{"formula": "Sc2MgPd2Zn2", "sg": "C2/m", "xc": "DFT-r2SCAN", "Mg quadrupolar coupling constant CQ (absolute value) [MHz]": 14.1, "highest ν_NQR(Mg) [MHz]": 4.17, "main component Vzz of the EFG tensor at Pd [×10²¹ V/m²]": 7.72, "EFG asymmetry (Pd)": 0.46, "Pd quadrupolar coupling constant CQ (absolute value) [MHz]": 123, "highest ν_NQR(Pd) [MHz]": 35.6}
{"formula": "Ti-Fe-Ru compound Ti6FeRu5", "sg": "Immm, no. 71", "xc": "DFT-r2SCAN", "imaginary part of the dielectric constant due to interband transitions at 0.5 eV": 16, "imaginary part of the dielectric constant due to interband transitions at 0.75 eV": 16, "imaginary part of the dielectric constant due to interband transitions at 1 eV": 15, "imaginary part of the dielectric constant due to interband transitions at 1.25 eV": 16, "imaginary part of the dielectric constant due to interband transitions at 1.5 eV": 21, "imaginary part of the dielectric constant due to interband transitions at 2 eV": 35}
{"formula": "C6H9BBr3P", "sg": "P21/c", "xc": "r2SCAN+rVV10", "mh* (4° from a) [m_e]": 5.9, "hole effective mass along the b axis [m_e]": 6.5, "hole effective mass at 4° from the normal to the ab plane [m_e]": 11}
{"formula": "Sr2Pd3AgAs4 (strontium palladium silver arsenide)", "sg": "P-4m2, no. 115", "xc": "DFT-r2SCAN", "average QTAIM charge of Sr [e]": 1.44, "average QTAIM charge of Pd [e]": -0.40, "average QTAIM charge of Ag [e]": -0.03, "average QTAIM charge of As [e]": -0.41}
{"formula": "Zr4C2Te", "sg": "R-3m, no. 166", "xc": "DFT-r2SCAN", "net spin moment [μB/atom]": 0.05}
{"formula": "Ba3NiRu2O9", "sg": "P-3m1", "xc": "DFT-HSE06", "magnitude of the largest Ni magnetic moment within atomic spheres [μB]": 1.75, "magnitude of the largest Ru magnetic moment within atomic spheres [μB]": 1.55, "magnitude of the largest O magnetic moment within atomic spheres [μB]": 0.19}
{"formula": "Bi2CuO4 (bismuth copper oxide)", "sg": "I4/mmm, no. 139", "xc": "r2SCAN+U", "avg. Bader vol. (Bi) [Å^3]": 17.0, "avg. Bader vol. (Cu) [Å^3]": 11.8, "avg. Bader vol. (O) [Å^3]": 12.6}
{"formula": "Hf2TiSe4 (hafnium titanium selenide)", "sg": "C2/m, no. 12", "xc": "DFT-r2SCAN", "computed band-gap energy (incl. SOC) [eV]": 0.00}
{"formula": "Y-Ir-Al compound Y2Ir2Al", "sg": "C2/c, no. 15", "xc": "DFT-r2SCAN", "second-order elastic constant C44 [GPa]": 32.7, "second-order elastic constant C55 [GPa]": 40.8, "second-order elastic constant C66 [GPa]": 38.6, "second-order elastic constant C15 [GPa]": -20.1, "second-order elastic constant C25 [GPa]": 11.3, "second-order elastic constant C35 [GPa]": 0.6}
{"formula": "K2ZnSiTe4", "sg": "I-42m, no. 121", "xc": "r2SCAN+rVV10", "electron density-of-states effective mass [m_e]": 0.34, "CB effective density of states at room temperature [per cm³]": 4.9e+18, "energy offset of the second conduction band from the first [eV]": 2.25, "hole eff. mass [m_e]": 0.67, "mh* (DOS) [m_e]": 2.2, "effective DOS Nv (T = 300 K) [per cm³]": 8.1e+19}
{"formula": "Ti3O5", "sg": "P1", "xc": "r2SCAN+U", "E above hull [meV/atom]": 0.0, "volumetric mass density [g/cc]": 3.92, "measured": "Ti3O5 (C2/m): density 4.21 g/cm³ (298 K)"}
{"formula": "Ag2ZrF6 (silver zirconium fluoride)", "sg": "P4_2/mnm, no. 136", "xc": "r2SCAN shifted to the HSE06 gap", "direct absorption onset at α = 1 μm⁻¹ [eV]": 5.11, "computed onset–gap separation (E_onset − E_gap) [eV]": 0.72, "direct absorption onset at α = 10 μm⁻¹ [eV]": 6.29, "coefficient of direct absorption for 589 nm light [per μm]": 0.00, "theoretical maximum power conversion efficiency of a 0.5 μm thick solar cell from direct absorption [%]": 0.0}
{"formula": "Eu-Mg-Ag compound EuMgAg5", "sg": "I-4m2, no. 119", "xc": "DFT-r2SCAN", "average QTAIM charge of Eu [e]": 1.35, "average QTAIM charge of Mg [e]": 1.53, "average QTAIM charge of Ag [e]": -0.58}
{"formula": "CuMnSe2", "sg": "P-4m2", "xc": "DFT-HSE06", "computed energy gap for one spin direction [eV]": 3.19}
{"formula": "HfZr2NbN", "sg": "P4/mmm", "xc": "DFT-r2SCAN", "imaginary part of the dielectric constant due to interband transitions at 0.5 eV": 24, "imaginary part of the dielectric constant due to interband transitions at 0.75 eV": 36, "imaginary part of the dielectric constant due to interband transitions at 1 eV": 36, "imaginary part of the dielectric constant due to interband transitions at 1.25 eV": 40, "imaginary part of the dielectric constant due to interband transitions at 1.5 eV": 32, "imaginary part of the dielectric constant due to interband transitions at 2 eV": 21}
{"formula": "Sr-Mg compound Sr2Mg7", "sg": "R-3m, no. 166", "xc": "DFT-r2SCAN", "formation energy per atom [eV per atom]": -0.07}
{"formula": "K2AcReN4 (potassium actinium rhenium nitride)", "sg": "I-4, no. 82", "xc": "DFT-r2SCAN", "me* in the ab plane [m_e]": 0.73, "c-axis electron effective mass [m_e]": 1.4}
{"formula": "Y-Ni-Ir compound Y4Ni3Ir", "sg": "Pmm2, no. 25", "xc": "DFT-r2SCAN", "remark": "metallic, and in good metals electrons carry most of the heat", "bulk-to-shear modulus ratio": 3.15, "vl [km/s]": 4.13, "transverse sound velocity [km/s]": 1.95, "Debye sound velocity vD [km/s]": 2.20, "Debye temp. [K]": 239, "minimal lattice thermal conductivity (k_min) [W/mK]": 0.60}
{"formula": "Tl3PrPm2Te6 (thallium praseodymium promethium telluride)", "sg": "C2/m, no. 12", "xc": "r2SCAN+rVV10 shifted to the HSE06 gap", "n (E ∥ b, λ = 589 nm)": 3.53, "na(589 nm)": 3.53, "RI (λ = 589 nm, ⊥ ab plane)": 3.54}
{"formula": "Ti-Nb-Sn compound Ti5Nb5Sn6", "sg": "Amm2, no. 38", "xc": "DFT-r2SCAN", "ρλ along the worst axis [×10⁻¹⁶ Ω m²]": 80.7}
{"formula": "AgCu2Se3 (silver copper selenide)", "sg": "Cc, no. 9", "xc": "DFT-r2SCAN", "Ag 4d PDOS at EF (states/eV/Ag atom)": 0.31, "Cu 3d PDOS at EF (states/eV/Cu atom)": 0.58, "Se 4p PDOS at EF (states/eV/Se atom)": 1.07}
{"formula": "Li2InAsS4", "sg": "Imma, no. 74", "xc": "r2SCAN shifted to the HSE06 gap", "computed onset–gap separation (E_onset − E_gap) [eV]": 0.80, "direct absorption onset at α = 10 μm⁻¹ [eV]": 2.87, "coefficient of direct absorption for 589 nm light [per μm]": 0.00, "theoretical maximum power conversion efficiency of a 0.5 μm thick solar cell from direct absorption [%]": 6.2}
{"formula": "Ag-Au compound Ag3Au5", "sg": "Pmm2, no. 25", "xc": "DFT-r2SCAN", "cell volume per atom [Å3/atom]": 17.4}
{"formula": "GdBiBr6 (gadolinium bismuth bromide)", "sg": "C2, no. 5", "xc": "r2SCAN+rVV10", "4p orbital population per Br atom (occupied states)": 5.3, "normalized first moment of the occupied Br 4p projected density of states about the VBM [eV]": -1.43}